Simulation summary

Compound & Symmetry & Case & Functional & Substitution energy E_sub [eV] \\
\hline
Hf2Ti5N7 & P-1 & Sn substituting for Ti (site 3 of 3), 1 in 10 & DFT-PBEsol & 6.56 \\